r2SCAN run on Ta7Mo (P4/mmm) finished: resistivity at 300 K = 15.5 μΩ cm
r2SCAN run on scandium titanium nitride (ScTi2N) (Cmmm) finished: resistivity at 300 K = 32.1 μΩ cm
r2SCAN run on Zr3Ga intermetallic (Pmmn) finished: resistivity at 300 K = 117.6 μΩ cm
r2SCAN run on ZrZnCuIn (F-43m) finished: resistivity at 300 K = 28.1 μΩ cm
PBEsol run on Pt4AuCuSn2 intermetallic (Amm2) finished: resistivity at 300 K = 18.9 μΩ cm
PBEsol run on Ag2LaPtGa intermetallic (I4mm), lattice fixed to that of Mg2LaPtGa finished: resistivity at 300 K = 25.0 μΩ cm
r2SCAN run on molybdenum vanadium carbide (Mo4V2C3) (P31m) finished: resistivity at 300 K = 13.2 μΩ cm
r2SCAN run on LaIr3Pt2 intermetallic (P6/mmm) finished: resistivity at 300 K = 30.8 μΩ cm
r2SCAN run on CHf2In MAX phase, 16 GPa finished: resistivity at 300 K = 10.7 μΩ cm [lab value: CHf2In (P63/mmc) at ambient pressure: resistivity = 19 μΩ cm (300 K)]
r2SCAN run on hafnium antimonide (HfSb2) (I4/mcm) (remark: doubtful) finished: resistivity at 300 K = 68.4 μΩ cm
PBEsol run on RhPdZnAl intermetallic (P4mm) finished: resistivity at 300 K = 7.3 μΩ cm
PBEsol run on AlCa2Si (Cmcm), lattice fixed to that of Ca2GaAl finished: resistivity at 300 K = 41.9 μΩ cm
r2SCAN run on Cu5Mg (R32) finished: resistivity at 300 K = 4.3 μΩ cm
PBEsol run on C2HfN2Nb3 (P3m1) finished: resistivity at 300 K = 44.0 μΩ cm
PBEsol run on Ti4CuAl3 (P4/mmm) finished: resistivity at 300 K = 23.7 μΩ cm
PBEsol run on PtRhCuAl (P42/mmc) finished: resistivity at 300 K = 9.7 μΩ cm
PBEsol run on GeNZr2 (P63/mmc) finished: resistivity at 300 K = 19.4 μΩ cm
r2SCAN run on PdSeTe (P21/m) finished: resistivity at 300 K = 29.1 μΩ cm
PBEsol run on Ta3B2 (P4/mbm) finished: resistivity at 300 K = 8.6 μΩ cm
PBEsol run on titanium ruthenium silicide (TiRuSi) (I4mm) finished: resistivity at 300 K = 65.6 μΩ cm
r2SCAN run on Ag3Al5 intermetallic (P-6m2) finished: resistivity at 300 K = 10.8 μΩ cm
r2SCAN run on Pd2AgSn2 intermetallic (P-3m1) finished: resistivity at 300 K = 10.5 μΩ cm
PBEsol run on V2TaMoSi4 (Pmm2) finished: resistivity at 300 K = 25.6 μΩ cm
PBEsol run on Sr2MgAu intermetallic (R3m) finished: resistivity at 300 K = 26.5 μΩ cm
PBEsol run on CHf2S (R3m) (remark: doubtful) finished: resistivity at 300 K = 32.1 μΩ cm
PBEsol run on tantalum titanium vanadium nitride (Ta4TiVN6) (P-6) finished: resistivity at 300 K = 19.9 μΩ cm
PBEsol run on titanium vanadium phosphide (TiVP) (P-62m) (remark: doubtful) finished: resistivity at 300 K = 146.6 μΩ cm
PBEsol run on Zr3Nb3Ir2 (R32), on the lattice of Ti3Nb3Ir2 finished: resistivity at 300 K = 25.4 μΩ cm
r2SCAN run on magnesium zinc silicide (MgZnSi) (P-62m) finished: resistivity at 300 K = 15.5 μΩ cm
r2SCAN run on TiPtCuAl intermetallic (F-43m) (remark: doubtful) finished: resistivity at 300 K = 133.1 μΩ cm
PBEsol run on zirconium vanadium carbide (Zr2VC3) (P-3m1) finished: resistivity at 300 K = 62.9 μΩ cm
PBEsol run on CaMgAl (Imma) finished: resistivity at 300 K = 14.6 μΩ cm